First-principles data

According to hybrid DFT (HSE06), IrPSb(001) surface (space group No. 14) (11.5 Å thin film) has a calculated Eg of 0.00 eV.
At the DFT-PBEsol level, LaNa₂S₂SbTe₂ (space group No. 10) shows a bulk modulus K of 33 GPa.
At the PBEsol+DMFT level, MnPd₄(001) surface (space group No. 87) (5.9 Å thin film) (remark: not the ground state) shows a largest persistent d-electron local moment in the paramagnet of 4.249 μB and a highest instantaneous on-site magnetic moment of the d electrons of 4.309 μB.
According to HISS+SOC, AgF₄Pd(001) surface (space group No. 14) (5.6 Å thin film) (remark: doubtful: a missing or small moment may come from starting with too little spin, or none) has a density of electronic states g(E) within roughly 0.2 eV on either side of the Fermi level of 0.537 states/eV per atom.
According to DFT (r2SCAN), B₁₂HfTa₈V (space group No. 12) has a calculated Eg of 0.00 eV.
According to DFT-PBEsol, PdTa₄(010) surface (space group No. 69) (9.0 Å thin film) has a work function Φ of 4.70 eV.
At the DFT (r2SCAN) level, a germanium-for-silicon substitution (GeSi) in Hf₃Si (space group No. 223) (x_Ge = 25%) shows an a of 5.385 angstrom, an average nearest-neighbor distance at the 12-coordinate dopant site of 3.049 angstrom and a relative change in volume per atom of 0.774 %.
At the GAM level, a film with its surfaces parallel to the (101̄0) planes of Ag₆CaSr₂ (thickness ≈ 7 Å, indexed as {11-20} in the underlying hexagonal cell, Cu substituted for the outermost Ag) (remark: doubtful: the k-mesh, or the interpolation on it, may be too coarse) shows a work function Φ of 3.28 eV.